r2SCAN+rVV10 predicts that Mo3WS8 in Imm2, orthorhombic (remark: doubtful: two programs disagree under rev-vdW-DF2) has a hole mass (harmonic mean over directions) of 0.728 m_e.
optB88-vdW predicts that B3Al2Sb5 in I-4m2 (-0.5% biaxial strain in the (001) plane) has a theoretical smallest direct gap of 0.247 eV.
HSE06 gives MgSc2C2 in P-6m2, hexagonal (-0.5% biaxial strain in the (0001) plane) a theoretical band gap of 0.6 eV.
PBEsol gives Fe9Co5Ni2 in P4/mmm, tetragonal (-3.6% uniaxial strain along [100]) a lattice constant c of 5.741 Å, a density of 8.685 g/cm³, a mean distance to the nearest neighbour of 2.420 Å, a shortest distance from Fe to its first shell of neighbours of 2.416 Å, a longest distance from Fe to its first shell of neighbours of 2.430 Å and a mean transverse strain of 1.452 %.
MACE-MPA-0 (machine-learned potential) gives CdHgSbCl in P3m1, trigonal a formation energy of -0.3 eV per atom.
LDA (VWN) predicts that ScGe2SbTe5 in P3m1, trigonal has a theoretical smallest direct gap of 0.447 eV.
LDA predicts that magnesium tin nitride in P3m1, trigonal (remark: doubtful) has a shear modulus (Hill average) of 65.80 GPa, a Young's modulus (Hill average) of 168.2 GPa, an elastic constant C11 of 232.5 GPa, an elastic constant C12 of 94.13 GPa, an elastic constant C13 of 66.77 GPa and an elastic constant C33 of 220.9 GPa.
r2SCAN gives Ni2InSb in P21 (remark: doubtful: it includes the strain energy of another functional's geometry) a formation energy of 0.0 eV per atom.
PET-OMAD-S (machine-learned potential) predicts that AuScSe2 in P3m1, trigonal has a lowest optical phonon at the zone centre (negative if imaginary) of 62.92 cm⁻¹.
HSE06@PBE predicts that CaMgF4 in Cmmm, orthorhombic (+3.6% uniaxial strain along [100], other dimensions held) has a theoretical smallest direct gap of 8.685 eV.
PBE+D3(BJ) gives HfSSe in P3m1, trigonal (+0.75% uniaxial strain along [1-100]) a lowest optical phonon at the zone centre (negative if imaginary) of 107.9 cm⁻¹.
PBE gives LaAlRu in Imma, orthorhombic (+2.25% biaxial strain in the (001) plane, other dimensions held) a density of states within about 0.2 eV of the Fermi level of 0.670 states/eV per atom, an energy relative to the unstrained cell of 11.38 meV/atom and a mean in-plane stress, positive in tension of 3.973 GPa.
PBEsol predicts that La2PbHfO6 in R-3, rhombohedral (remark: doubtful) has an electron effective mass of 1.72 electron masses.
optB88-vdW predicts that CaMgCd2Cl8 in P2/m, monoclinic has an electron effective mass of 0.45 electron masses.
GW (G0W0@PBE) predicts that Al3As2Sb in P3m1, trigonal has a theoretical smallest direct gap of 1.379 eV.
PBE gives Pb4SnSe5 in I4/mmm, tetragonal (-0.8% uniaxial strain along [001]) an energy relative to the unstrained cell of 0.722 meV/atom and a uniaxial stress, positive in tension of -0.965 GPa.
rev-vdW-DF2 gives NbWTe4 in P-6m2 (-1% uniaxial strain along [1-100]) a volume of 26 Å³ per atom.
r2SCAN+D3(BJ) predicts that AgInOSe in Pmm2, orthorhombic has a density of states within about 0.2 eV of the Fermi level of 0.187 states/eV per atom and a mean Fermi velocity of 3.966 10⁵ m/s.
LDA gives NaCl-type zinc(II) sulfide (remark: doubtful) a density of states within about 0.2 eV of the Fermi level of 0.168 states/eV per atom.
rev-vdW-DF2 gives In4C2Ge in R3m, rhombohedral a density of states within about 0.2 eV of the Fermi level of 0.315 states/eV per atom.
PBE gives ZrTi2N3 in Immm, orthorhombic a volume of 11 Å³ per atom.
PET-OMat-S (machine-learned potential) gives TaTi3Si4 in Pmmm, orthorhombic (+1% uniaxial strain along [001]) an energy relative to the unstrained cell of 0.826 meV/atom and a uniaxial stress, positive in tension of 1.713 GPa.
PBE gives NaLiMo2O4 in C2/m, monoclinic (+0.8% biaxial strain in the (100) plane) a density of states within about 0.2 eV of the Fermi level of 0.116 states/eV per atom.
r2SCAN gives scheelite-type silver pertechnetate (at 3 GPa) an electron effective mass of 1.08 electron masses.
PBEsol gives CuAl2B6 in R-3m, rhombohedral a formation energy of 0.0 eV per atom.
PBE gives Cd5S3Se2 in R3m, rhombohedral a volume of 28 Å³ per atom.
PBE gives Li4CSe6O in P31m, trigonal a density of 3.924 g/cm³, a mean distance to the nearest neighbour of 2.194 Å, a lattice constant a of 5.962 Å, a lattice constant c of 7.280 Å and a mean distance from the Se site to its first shell of neighbours of 1.947 Å.
PBE predicts that Ga2B3N3P2 in Cm, monoclinic has a formation energy of -0.3 eV per atom.
r2SCAN gives Fe4Co5Ni in P4/mmm, tetragonal (-3% uniaxial strain along [100]) a lattice constant c of 14.19 Å, a density of 8.586 g/cm³, a mean distance to the nearest neighbour of 2.424 Å, a shortest distance from Co to its first shell of neighbours of 2.404 Å, a longest distance from Co to its first shell of neighbours of 2.871 Å and a mean transverse strain of 1.108 %.
LDA gives W2CoPt in Pmm2 (at 4 GPa) a density of states within about 0.2 eV of the Fermi level of 0.547 states/eV per atom and a mean Fermi velocity of 4.633 10⁵ m/s.
HSE06@PBE gives Ga3AlP2As2 in Pm, monoclinic (-1.6% biaxial strain in the (001) plane) a theoretical smallest direct gap of 1.879 eV.
PBE gives Na2HCl in R-3m, rhombohedral (-0.5% biaxial strain in the (10-10) plane) a static dielectric constant of 10.